| Crystal | Case | Method | Remark | Result |
|---|---|---|---|---|
| amorphous InGaZnO_x (In/Ga/Zn molar ratio 1/3/6) | Zn atom (neighbours O at 1.94, 2.00 and 2.03 Å; H at 1.67 Å; nearest metal Zn at 2.75 Å; 1.67 Å from the defect) at an O vacancy holding one H (charge +1; as H on metal; the missing O was bonded to 1 Ga and 3 Zn; nearest metals Zn at 1.8 Å, Zn at 1.9 Å, Zn at 2.3 Å, Ga at 2.8 Å and Zn at 3.3 Å) | r²SCAN | such values missed their lab check; a learned potential made the glass | ⁶⁷Zn quadrupolar coupling constant C_Q 18.2 MHz; η (EFG) 0.64 |
| amorphous In-Ga-Zn oxide (In:Ga:Zn = 4:2:3) | Zn atom (bonded to 4 O; 3.79 Å from the defect) at interstitial H (charge +1; as a hydroxyl; nearest metals Zn at 2.4 Å, Zn at 2.5 Å, Zn at 2.6 Å, In at 2.8 Å and In at 3.6 Å) | HSE06 on r2SCAN geometries | such values missed their lab check; a learned potential made the glass; includes a lasting rearrangement of the glass | ⁶⁷Zn quadrupolar coupling constant C_Q 20.4 MHz |
| low-density non-crystalline InGaZnO$_4$ (mass density 5.24 g/cm³) | Zn atom (bonded to 5 O; 3.78 Å from the defect) at interstitial H (charge -1; as a hydroxyl; nearest metals Ga at 2.5 Å, In at 2.6 Å, In at 2.8 Å, In at 2.8 Å and In at 3.1 Å) | LAK on r2SCAN geometries | such values missed their lab check; a learned potential made the glass; metals trap two of the electrons, and in HSE06 such forms are almost never as stable as charge +1 | ⁶⁷Zn quadrupolar coupling constant C_Q 19.1 MHz |
| amorphous InGaZnO_x (In/Ga/Zn molar ratio 1/1/4) | Zn atom (bonded to 4 O at 1.94 to 2.02 Å), no defects, quench #1 | HSE06 on r2SCAN geometries | such values missed their lab check; a learned potential made the glass | ⁶⁷Zn quadrupolar coupling constant C_Q 23.7 MHz |
| amorphous InGaZnO_x (In/Ga/Zn molar ratio 10/1/1) | Zn atom (neighbours O at 1.96, 2.04, 2.07, 2.07 and 2.39 Å; nearest metal In at 2.97 Å; 2.18 Å from the defect) at interstitial H (charge +1; as a hydroxyl; nearest metals Zn at 2.2 Å, In at 2.5 Å, In at 2.6 Å, In at 2.7 Å and In at 2.9 Å) | HSE06 on r2SCAN geometries | such values missed their lab check; a learned potential made the glass | ⁶⁷Zn quadrupolar coupling constant C_Q -16.3 MHz; η (EFG) 0.22 |
| amorphous gallium-zinc oxide (1:5 Ga:Zn) | Zn atom (bonded to 4 O; 3.66 Å from the defect) at interstitial H (charge -1; as a hydroxyl; nearest metals Zn at 2.3 Å, Zn at 2.4 Å, Ga at 2.5 Å, Zn at 2.5 Å and Zn at 2.6 Å) | HSE06 on r2SCAN geometries | such values missed their lab check; a learned potential made the glass; it may ionize in a larger cell; metals trap two of the electrons, and in HSE06 such forms are almost never as stable as charge +1; includes a lasting rearrangement of the glass | ⁶⁷Zn quadrupolar coupling constant C_Q 29.7 MHz |
| amorphous indium-zinc oxide (1:2 In:Zn) | Zn atom (bonded to 4 O and 1 H; to 4 O without the defect; 1.77 Å from the defect) at interstitial H (charge -1; as H on metal; nearest metals Zn at 1.7 Å, Zn at 1.7 Å, Zn at 1.8 Å, Zn at 2.8 Å and In at 3.2 Å) | LAK on r2SCAN geometries | such values missed their lab check; a learned potential made the glass; it may ionize in a larger cell; usually not the lowest form at this charge | ⁶⁷Zn quadrupolar coupling constant C_Q -18.9 MHz |
| amorphous InGaZnO_x (In/Ga/Zn molar ratio 2/1/1) | Zn atom (bonded to 4 O; 1.80 Å from the defect) at an O vacancy (charge +2; the missing O was bonded to 2 In and 2 Zn; nearest metals Zn at 1.8 Å, Zn at 2.1 Å, In at 2.3 Å, In at 2.7 Å and Ga at 3.3 Å) | LAK on r2SCAN geometries | such values missed their lab check; a learned potential made the glass; includes a lasting rearrangement of the glass | ⁶⁷Zn quadrupolar coupling constant C_Q -28.8 MHz |
| amorphous InGaZnO_x (In/Ga/Zn molar ratio 5/1/3) | Zn atom (bonded to 4 O; 3.14 Å from the defect) at interstitial H (charge -1; as a hydroxyl; nearest metals Ga at 2.4 Å, Ga at 2.5 Å, In at 2.6 Å, Zn at 3.0 Å and In at 3.1 Å) | HSE06 on r2SCAN geometries | such values missed their lab check; a learned potential made the glass; it may ionize in a larger cell; metals trap two of the electrons, and in HSE06 such forms are almost never as stable as charge +1; includes a lasting rearrangement of the glass | ⁶⁷Zn quadrupolar coupling constant C_Q 11.8 MHz |
| amorphous InGaZnO_x (In/Ga/Zn molar ratio 1/3/2) | Zn atom (bonded to 4 O; 2.81 Å from the defect) at interstitial H (charge -1; as H on metal; nearest metals Zn at 1.9 Å, In at 1.9 Å, Ga at 2.6 Å, In at 2.8 Å and Zn at 2.8 Å) | HSE06 on r2SCAN geometries | such values missed their lab check; a learned potential made the glass; usually not the lowest form at this charge; includes a lasting rearrangement of the glass | ⁶⁷Zn quadrupolar coupling constant C_Q -23.8 MHz |
| amorphous indium-zinc oxide (1:3 In:Zn) | Zn atom (bonded to 4 O; 3.43 Å from the defect) at an O vacancy holding two H (charge 0; as two H on metals; the missing O was bonded to 3 In and 1 Zn; nearest metals In at 2.1 Å, Zn at 2.1 Å, In at 2.2 Å, In at 2.6 Å and Zn at 2.9 Å) | r²SCAN | such values missed their lab check; a learned potential made the glass | ⁶⁷Zn quadrupolar coupling constant C_Q 7.8 MHz; η (EFG) 0.09 |
| amorphous InGaZnO_x (In/Ga/Zn molar ratio 3/1/1) | Zn atom (bonded to 4 O; 3.24 Å from the defect) at an O vacancy holding one H (charge +1; as H on metal; the missing O was bonded to 1 In and 3 Zn; nearest metals In at 2.0 Å, Zn at 2.1 Å, Zn at 2.2 Å, Zn at 2.7 Å and Zn at 3.2 Å) | LAK on r2SCAN geometries | such values missed their lab check; a learned potential made the glass | ⁶⁷Zn quadrupolar coupling constant C_Q -17.5 MHz |
| amorphous gallium-zinc oxide (1:1 Ga:Zn) | Zn atom (neighbours O at 1.94, 1.95 and 2.03 Å; H at 1.61 Å; nearest metal Ga at 3.05 Å; 1.61 Å from the defect) at an O vacancy holding one H (charge +1; as H on metal; the missing O was bonded to 2 Ga and 1 Zn; nearest metals Zn at 1.9 Å, Ga at 2.1 Å, Ga at 2.2 Å, Ga at 3.2 Å and Zn at 3.2 Å) | LAK on r2SCAN geometries | such values missed their lab check; a learned potential made the glass | ⁶⁷Zn quadrupolar coupling constant C_Q -17.6 MHz; η (EFG) 0.82 |
| amorphous InGaZnO_x (In/Ga/Zn molar ratio 1/1/2) | Zn atom (bonded to 3 O; to 4 O without the defect; 2.19 Å from the defect) at an O vacancy (charge 0; the missing O was bonded to 1 In and 2 Zn; nearest metals In at 1.8 Å, Zn at 1.8 Å, Zn at 2.2 Å, Zn at 2.8 Å and In at 3.4 Å) | HSE06 on r2SCAN geometries | such values missed their lab check; a learned potential made the glass | ⁶⁷Zn quadrupolar coupling constant C_Q 21.9 MHz |
| amorphous In-Zn oxide (In:Zn = 5:1) | Zn atom (bonded to 5 O at 1.98 to 2.35 Å), defect-free, quenched sample 1 | LAK on r2SCAN geometries | such values missed their lab check; a learned potential made the glass | ⁶⁷Zn quadrupolar coupling constant C_Q -16.5 MHz |
| amorphous InGaZnO_x (In/Ga/Zn molar ratio 5/1/6) | Zn atom (bonded to 4 O; 3.86 Å from the defect) at an O vacancy (charge +2; the missing O was bonded to 3 In and 1 Zn; nearest metals In at 2.4 Å, In at 2.5 Å, Zn at 2.7 Å, In at 2.9 Å and Zn at 3.1 Å) | LAK on r2SCAN geometries | such values missed their lab check; a learned potential made the glass | ⁶⁷Zn quadrupolar coupling constant C_Q -13.2 MHz |